Within binary-encounter-Bethe (BEB) theory on Hartree-Fock orbitals with an ωB97M-V threshold, gaseous CMe2 (name: dimethylcarbon) (remark: not checked against measurements; a ground state's spin is unsure) is found to have an electron-impact ionization rate coefficient (Maxwellian electrons, kT = 2 eV) of 3.7e-16 m³/s, an electron-impact ionization rate coefficient (Maxwellian electrons, kT = 3 eV) of 2.2e-15 m³/s, an electron-impact ionization rate coefficient (Maxwellian electrons, kT = 5 eV) of 1.2e-14 m³/s and an electron-impact ionization rate coefficient (Maxwellian electrons, kT = 10 eV) of 5.7e-14 m³/s.
SrAu2Sn2 [P4/nmm] (r2SCAN structure) was studied in r2SCAN, where its ballistic conductance per area (across the (001) plane) equals 0.350 ×10¹⁵ S/m², its ballistic conductance per area (across the (100) plane) equals 0.525 ×10¹⁵ S/m², its ballistic conductance per area (across the (110) plane) equals 0.510 ×10¹⁵ S/m², its ballistic conductance per area (across the (101) plane) equals 0.514 ×10¹⁵ S/m² and its ballistic conductance per area (across the (111) plane) equals 0.505 ×10¹⁵ S/m².